Simulation summary

r2SCAN with HSE06 band edges + a polaron self-interaction correction run on ferroelectric LiTaO3 (R3c), Sr on Ta's site (remark: such peaks were too low in GaN) finished: PL band maximum ħω_max for radiative capture of a CBM electron in charge state -2 = 2.20 eV
r2SCAN with HSE06 band edges run on Ta3N5 (#63), Mn_{Ta} center, 8f position, CN = 6 (N), average neighbour distance 2.09 Å (remark: a lower state may be missing; such peaks were too low in GaN; this method missed its lab check on levels) finished: emission peak energy for radiative hole capture in charge state -2 = 1.20 eV